Task: estimate the B3LYP-D4/C-PCM with no outer waters result for the aqueous [AsO(C₂H₃O₂)₂(OH)₂]⁻ ion (trigonal bipyramidal, singlet, ligand bound by 2 carboxyl O; ligand, in any protonation state: acetate).
Answer: As–O(carboxyl) distance 1.993 Å, length of the terminal As–oxo bond 1.652 Å and As–O(hydroxo) bond length 1.751 Å

Task: estimate the binary-encounter-Bethe (BEB) theory on G0W0 levels//ωB97X-D3(BJ) result for gaseous BaMe2 (name: dimethylbarium) (remark: not checked against measurements; too low, as an outer core shell is left out).
Answer: total electron impact ionisation cross-section at 8 eV 0.874 Å², total electron impact ionisation cross-section at 10 eV 2.34 Å², total electron impact ionisation cross-section at 12 eV 3.71 Å², total electron impact ionisation cross-section at 15 eV 6.33 Å², total electron impact ionisation cross-section at 20 eV 9.46 Å² and total electron impact ionisation cross-section at 30 eV 12.9 Å²

Task: estimate the DD-r2SCAN result for a N–Bi defect pair (Nᵢ–Bi_Si) in diamond cubic Si (Fd-3m) (net spin 1 μB at charge +1 and 0 μB at charge 0) (remark: from an extrapolated curve; such barriers missed their lab check, and real ones can be far lower).
Answer: classical hole-capture energy barrier from the crossing of the configuration-coordinate curves, initial charge 0 0.00 eV

Task: estimate the RPBE on r2SCAN geometries result for Fe at the W position (FeW) in WC (P-6m2) (remark: not checked against measurements).
Answer: dissolution energy of Fe with elemental bulk Fe and W as reference states 1.96 eV

Task: estimate the r2SCAN with a full core hole result for an O atom (neighbours Ga at 1.84 Å (which has 4 O), Ga at 1.87 Å (5 O), In at 2.39 Å (6 O)) in amorphous In-Ga oxide (In:Ga = 1:5) (defect-free, quenched sample 2, 1 eV broadening, energy scale calibrated to ZnO's measured peak) (remark: such values missed their lab check; a learned potential made the glass).
Answer: X-ray absorption onset E_onset at the O K edge (0.25 Mb criterion) 532.19 eV, O K-edge XAS intensity-weighted average energy (IWAE, 528–548 eV) 538.39 eV, energy of the 1st of 2 peaks in the oxygen K-edge X-ray absorption spectrum 534.1 eV and O K-edge NEXAFS peak energy (2nd peak out of 2) 537.6 eV

Q: What does HSE06 ΔSCF on r2SCAN geometries give for a Cu–Lu defect pair (Cuᵢ–Lu_Hf) in m-HfO₂ (charge +2, atom: O with 1 Cu at 1.82 Å, 2 Hf at 2.18 Å and 1 Lu at 2.30 Å, 1.8 Å from the defect) (remark: such values missed their lab check)?
A: The O 1s binding energy shift with respect to the corresponding site in the pristine bulk is 1.30 eV and the O 1s BE shift referenced to the mean over O sites in the pristine host is 1.04 eV.

Task: estimate the RPBE//r2SCAN+rVV10 result for the reaction ZrBr* + F* + HBr(g) → ZrBr2* + HF(g) at the added Zr atom (originally bonded to 6 F) on β-ZrF₄(100) carrying one extra ZrF₄ formula unit (1.54 nm² cell) (remark: not checked against measurements).
Answer: reaction energy ΔE for taking up the ligand 0.94 eV

Task: estimate the r2SCAN ΔSCF on r2SCAN+rVV10 geometries result for a C atom (in C4H11O2Si; bonded to 3 H and C; one of 2 alike) of the adsorbed product of the step O-Si(OEt)3* → O-SiH(OEt)2* + MeCH=O (earlier: Si(OEt)4 binds at O-H and loses OEt as EtOH) on hydroxylated α-cristobalite SiO₂(101) (single silanols, 4.9 OH/nm²) (coverage 0.61 per nm²) (remark: not checked against measurements; the product may have lower forms).
Answer: core-level C 1s binding-energy shift relative to C bonded to 3 H and C in gaseous Si(OEt)4 0.14 eV, initial-state part of the C 1s shift (relative to C bonded to 3 H and C in gaseous Si(OEt)4) 0.68 eV and final-state (screening) part of the C 1s shift (relative to C bonded to 3 H and C in gaseous Si(OEt)4) -0.54 eV

Q: What does r2SCAN give for an extra La atom in amorphous SiO2 of ordinary density, built by bond switching (charge +1, mean over cells' lowest sites) (remark: the glass is a bond-switching model)?
A: The electrons lost by La according to Bader charge analysis is 2.15 e and the total magnetic moment is 0.0 μ_B.

Task: estimate the PBEsol on r2SCAN geometries result for P on Nb's site in amorphous Ni60Nb40 (mean over sites) (remark: not checked against measurements; a learned potential made the glass; some hops differ from the host atom's; only 1 site gave a value; sites were chosen for an easy hop of the host's atom).
Answer: E_b(solute–V_Nb), neighbouring pair, positive for attraction 0.00 eV

Q: What does r2SCAN+rVV10 on rev-vdW-DF2 geometries give for an ordered monolayer of the thiol C18H38S (R-SH → RS* + H*, R = octadecyl, H* on a surface anion) on bare tetragonal SrTiO3(001), TiO2-ended (3.3 molecules per nm², 1 per cell) (remark: this kind of calculation missed its lab check; such changes were mostly too negative)?
A: The work function change upon coating (vacuum level shift, no band bending) is 0.32 eV.

Task: estimate the PBEsol result for a free-standing 2.94 nm thick (100) film of Ni (Fm-3m) (17 atomic layers) (remark: not checked against measurements).
Answer: energy per atom relative to the bulk crystal at 0 K 0.116 eV per atom and excess energy per unit nominal surface area at 0 K 2.63 J/m²